First-principles data

[PET-OMat-S (machine-learned potential)] Mn3Fe6Si2Ge [Immm]: G_VRH = 118.1 GPa, VRH-averaged elastic modulus E = 307.7 GPa, maximum zone-centre phonon frequency ω_max of the modelled cell = 358.6 cm-1, alloy formation enthalpy from the Fm-3m parent compounds MnFe2Si and MnFe2Ge = 4.221 meV per atom, isotropic Poisson ratio (VRH) = 0.302, isotropic aggregate VP = 7.284 km s⁻¹
[PET-OMat-S (machine-learned potential)] SrMgZn2Ge2 [P-3m1]: G_VRH = 12.72 GPa, VRH-averaged elastic modulus E = 34.68 GPa, C11 = 91.57 GPa, C12 = 34.14 GPa, C13 = 35.12 GPa, C33 = 37.11 GPa
[PET-OMat-S (machine-learned potential)] Ti4VIr3 [I4/mmm]: G_VRH = 81.01 GPa, VRH-averaged elastic modulus E = 214.2 GPa, C11 = 313.7 GPa, C12 = 136.7 GPa, C13 = 141.6 GPa, C33 = 335.9 GPa
[MACE-MPA-0 (machine-learned potential)] Y3RuNi2 [P4/mmm]: G_VRH = 37.41 GPa, VRH-averaged elastic modulus E = 98.15 GPa, C11 = 157.7 GPa, C12 = 50.75 GPa, C13 = 53.44 GPa, C33 = 151.8 GPa
[PET-OMat-S (machine-learned potential)] Ta3VCr2Co2 [I4mm]: G_VRH = 68.40 GPa, VRH-averaged elastic modulus E = 184.8 GPa, maximum zone-centre phonon frequency ω_max of the modelled cell = 295.6 cm-1, alloy formation enthalpy from the P4/mmm parent compounds Ta2CrCo and V2CrCo = 19.36 meV per atom, isotropic Poisson ratio (VRH) = 0.351, isotropic aggregate VP = 4.965 km s⁻¹
[MACE-MPA-0 (machine-learned potential)] W2Ru4IrPt [Amm2]: G_VRH = 179.2 GPa, VRH-averaged elastic modulus E = 462.4 GPa, maximum zone-centre phonon frequency ω_max of the modelled cell = 218.0 cm-1, alloy formation enthalpy from the Cmcm parent compounds WRu2Ir and WRu2Pt = 0.169 meV per atom, isotropic Poisson ratio (VRH) = 0.290, isotropic aggregate VP = 6.071 km s⁻¹
[EAM (force field)] AuAg4 [I4/mmm]: G_VRH = 31.83 GPa, VRH-averaged elastic modulus E = 87.05 GPa, C11 = 170.5 GPa, C12 = 68.11 GPa, C13 = 96.49 GPa, C33 = 126.0 GPa
[SevenNet-0 (machine-learned potential)] Sr2Na4Se3S [Cm]: G_VRH = 17.10 GPa, VRH-averaged elastic modulus E = 43.18 GPa, maximum zone-centre phonon frequency ω_max of the modelled cell = 204.8 cm-1, alloy formation enthalpy from the P-3m1 parent compounds SrNa2S2 and SrNa2Se2 = 2.652 meV per atom, isotropic Poisson ratio (VRH) = 0.263, isotropic aggregate VP = 4.052 km s⁻¹
[r²SCAN] KScTeS [C2/m] (remark: doubtful: the cells may differ in a second way, such as a distortion that only some of them made, so their differences needn't come from the stated change): G_VRH = 15.80 GPa, VRH-averaged elastic modulus E = 40.98 GPa
[PBEsol] CdZnHg2STe3 [Amm2]: G_VRH = 16.17 GPa, VRH-averaged elastic modulus E = 43.58 GPa, maximum zone-centre phonon frequency ω_max of the modelled cell = 232.0 cm-1, alloy formation enthalpy from the Amm2 parent compounds CdHg3STe3 and CdZn3STe3 = 2.893 meV per atom, isotropic Poisson ratio (VRH) = 0.347, isotropic aggregate VP = 3.190 km s⁻¹
[PET-OMat-S (machine-learned potential)] CoGe2 [Fm-3m]: G_VRH = 44.78 GPa, VRH-averaged elastic modulus E = 120.5 GPa, C11 = 190.0 GPa, C12 = 99.50 GPa, C44 = 44.47 GPa, isotropic Poisson ratio (VRH) = 0.345
[MEAM (force field)] Fe3Pt [I4/mmm]: G_VRH = 55.38 GPa, VRH-averaged elastic modulus E = 152.2 GPa, C11 = 237.9 GPa, C12 = 187.4 GPa, C13 = 183.4 GPa, C33 = 235.8 GPa
[PET-OMAD-S (machine-learned potential)] Nb4GeC2Sb [P-6m2]: G_VRH = 84.96 GPa, VRH-averaged elastic modulus E = 219.5 GPa, C11 = 265.6 GPa, C12 = 118.0 GPa, C13 = 137.9 GPa, C33 = 263.7 GPa
[SevenNet-l3i5 (machine-learned potential)] Rb2AcOsO6 [Fm-3m]: G_VRH = 45.73 GPa, VRH-averaged elastic modulus E = 117.8 GPa, C11 = 177.7 GPa, C12 = 50.38 GPa, C44 = 36.55 GPa, isotropic Poisson ratio (VRH) = 0.288
[PET-OMat-S (machine-learned potential)] Na2AlScTeSe3 [C2/m]: G_VRH = 24.01 GPa, VRH-averaged elastic modulus E = 59.94 GPa, maximum zone-centre phonon frequency ω_max of the modelled cell = 325.7 cm-1, alloy formation enthalpy from the P2/m parent compounds Na2AlScTe4 and Na2AlScSe4 = 22.45 meV per atom, isotropic Poisson ratio (VRH) = 0.248, isotropic aggregate VP = 4.173 km s⁻¹
[MACE-MPA-0 (machine-learned potential)] Co5Ni4Ag3 [Cm]: G_VRH = 44.02 GPa, VRH-averaged elastic modulus E = 119.9 GPa, maximum zone-centre phonon frequency ω_max of the modelled cell = 255.4 cm-1, isotropic Poisson ratio (VRH) = 0.362, isotropic aggregate VP = 4.701 km s⁻¹, vt (polycrystal) = 2.184 km s⁻¹